First-principles data

With r2SCAN+rVV10, we obtain for K2YGaBr6 [R3] an average K Bader charge of 0.86 e, an average Y Bader charge of 2.09 e, an average Ga Bader charge of 0.70 e and an average Br Bader charge of -0.75 e.

Calculations on CaY4Se5 [I4/m] with DFT (r2SCAN) yield an average Ca Bader charge of 1.41 e, an average Y Bader charge of 1.70 e and an average Se Bader charge of -1.65 e.

Calculations on Ta3V2B6 [Cmmm] with DFT (r2SCAN) yield an average Ta Bader charge of 1.33 e, an average V Bader charge of 1.04 e and an average B Bader charge of -1.01 e.

With r2SCAN+rVV10, we obtain for Sm2Te3 [Pnma] an average Sm Bader charge of 1.72 e and an average Te Bader charge of -1.15 e.

With DFT (r2SCAN), we obtain for LaPt2In [P63/mmc] an average La Bader charge of 1.63 e, an average Pt Bader charge of -1.11 e and an average In Bader charge of 0.60 e.

Calculations on MgTi2Pd4Zn [R-3m] with DFT (r2SCAN) yield an average Mg Bader charge of 1.58 e, an average Ti Bader charge of 1.52 e, an average Pd Bader charge of -1.22 e and an average Zn Bader charge of 0.26 e.

Calculations on Ba2CaCrO6 [Fm-3m] with DFT (r2SCAN) yield an average Ba Bader charge of 1.60 e, an average Ca Bader charge of 1.55 e, an average Cr Bader charge of 2.31 e and an average O Bader charge of -1.18 e.

Calculations on SrMgAu [P4/nmm] with DFT (r2SCAN) yield an average Sr Bader charge of 1.31 e, an average Mg Bader charge of 1.39 e and an average Au Bader charge of -2.70 e.

With r2SCAN+rVV10, we obtain for Cu2ZnSnTe2Se2 [C2] an average Cu Bader charge of 0.31 e, an average Zn Bader charge of 0.68 e, an average Sn Bader charge of 0.98 e, an average Te Bader charge of -0.43 e and an average Se Bader charge of -0.71 e.

Calculations on TiCu5Zn2 [I4/mmm] with DFT (r2SCAN) yield an average Ti Bader charge of 1.39 e, an average Cu Bader charge of -0.33 e and an average Zn Bader charge of 0.13 e.

With DFT (r2SCAN), we obtain for AgCdAsO4 [Fdd2] an average Ag Bader charge of 0.69 e, an average Cd Bader charge of 1.39 e, an average As Bader charge of 2.79 e and an average O Bader charge of -1.22 e.

Calculations on AgMgUS4 [Imma] with DFT (r2SCAN) yield an average Ag Bader charge of 0.51 e, an average Mg Bader charge of 1.71 e, an average U Bader charge of 2.20 e and an average S Bader charge of -1.10 e.